CsRbSn2Br6 (space group No. 155) by DFT-HSE06 => calculated density 3.962 g/cm3, mean NN distance 3.083 Å, a-axis lattice constant 8.270 Å, lattice parameter c 19.85 Å, average distance from Cs to its 9 nearest neighbors 3.977 Å, average distance from Rb to its 9 nearest neighbors 3.921 Å
GaBAs2 (space group No. 160), at 2.5 GPa by M08-SO => theoretical band gap 2.79 eV
Sc3P2Se (space group No. 71) by MACE-MPA-0 (machine-learned potential) => compression modulus 88 GPa
Pb2MgSnTe4 (space group No. 10) by DFT-HSE06 (remark: doubtful) => electron band mass 0.22 mₑ
Hg3BeSeTe3 (space group No. 25) by DFT-HSE06 => frequency of the lowest Γ-point optical mode (negative values denote imaginary frequencies) 23.03 cm^-1
Cd4ZnSTe4 (space group No. 160), -0.5% biaxial strain in the (11-20) plane by r²SCAN0 => mean atomic volume 31.3 Å^3/atom
TiCo3 (space group R-3m) by r²SCAN+rVV10 (remark: doubtful) => DOS within ~0.4 eV of EF 0.739 states/eV per atom, DOS spin polarization near EF -89.82 %, largest atomic spin magnetic moment 1.279 μ_B
V2Cr3 (space group No. 139) by DFT-PBEsol => compression modulus 248 GPa
AgYSSe (space group No. 160) by TASK => electron band mass 0.89 mₑ
Hf4RhAu (space group No. 123) by PBEsol+DMFT => long-time d-shell moment in the paramagnet (maximum over sites) 0.072 μ_B, maximum instantaneous local moment of a d shell 1.221 μ_B, quasiparticle mass enhancement 1.033
Cu3Co4Ge2 (space group P-3m1) by DFT-PBEsol => net magnetic moment μ 0.20 μB/atom
CaRh2Ge2 (space group No. 139) by r²SCAN-L => mean atomic volume 18.1 Å^3/atom
V2MoAu (space group No. 123) by DFT-HSE06 => frequency of the lowest Γ-point optical mode (negative values denote imaginary frequencies) 119.2 cm^-1
BaGeF6 (space group Fm-3m) by DFT-PBEsol => ΔEf -3.08 eV per atom
Sr2LaTaO6 (space group No. 148), on the lattice of Ca2LaTaO6 by DFT-r2SCAN (remark: without LO-TO splitting) => highest phonon wavenumber at q = 0 (without LO–TO splitting) 827 cm^-1
NaSrGaF6 (space group No. 149) by DFT-PBEsol => mean atomic volume 14.6 Å^3/atom
La2Pd2PNO2 (space group P4mm) by DFT-PBEsol => calculated density 7.135 g/cm3, mean NN distance 2.258 Å, a-axis lattice constant 4.145 Å, lattice parameter c 7.689 Å, mean N-site bond distance (CN = 4) 2.087 Å
ZnSiO3 (space group Pm-3m) by DFT (LDA) => compression modulus 269 GPa [measured: ZnSiO3 (ilmenite): bulk modulus 216 GPa (K' assumed 4, static compression XRD)]
LiMgSb (space group P63mc) by DFT-PBEsol => compression modulus 34 GPa
Pt2AuZn3 (space group No. 123) by DFT-r2SCAN => ΔEf -0.49 eV per atom
Ag2ZnCd (space group I-4m2) by DFT-HSE06 => DOS within ~0.2 eV of EF 0.219 states/eV per atom, average Fermi velocity 13.36 10⁵ m/s
PtNiS4 (space group C2/m) by optB88-vdW => frequency of the lowest Γ-point optical mode (negative values denote imaginary frequencies) 138.9 cm^-1
GePtO4 (space group No. 10) by MACE-MPA-0 (machine-learned potential) (remark: doubtful) => mean atomic volume 10.7 Å^3/atom
LaZrCo2 (space group P4/mmm) by DFT-HSE06 => elastic modulus C33 215.1 GPa, elastic modulus C44 19.61 GPa, isotropic Poisson ratio (VRH) 0.344
NaPtPS2O2 (space group No. 46) by DFT-PBEsol => vt (polycrystal) 1.620 km s⁻¹, θD^el 192.2 K
Ta4Nb3 (space group I4/mmm) by optB88-vdW => mean atomic volume 18.1 Å^3/atom
Fr2KH3 (space group No. 139) by LDA+SOC => frequency of the lowest Γ-point optical mode (negative values denote imaginary frequencies) 28.73 cm^-1
TiNbMoZn (space group No. 99) by DFT-HSE06 => DOS within ~0.2 eV of EF 0.670 states/eV per atom, average Fermi velocity 3.378 10⁵ m/s
Hf2Zr3MoN6 (space group No. 189) by TM => DOS within ~0.4 eV of EF 0.370 states/eV per atom
Ca4O4Br3Cl (space group No. 8) by r²SCAN+D3(BJ) => frequency of the highest optical mode at Γ in the computed cell 890.0 cm^-1, CaOCl–CaOBr mixing energy (C2/m endmembers as reference) 0.642 meV atom⁻¹
BaO3 (space group Aea2), at 2.5 GPa by DFT-r2SCAN => a-axis lattice constant 5.713 Å, unit-cell edge length b 7.235 Å, lattice parameter c 6.203 Å, calculated density 4.801 g/cm3, mean NN distance 1.749 Å, shortest Ba–neighbor distance in the first coordination shell 2.667 Å
Ba4SiGeS4Se4 (space group No. 6), +1.5% uniaxial strain along [010], other dimensions held by DFT-r2SCAN => static k value 12.5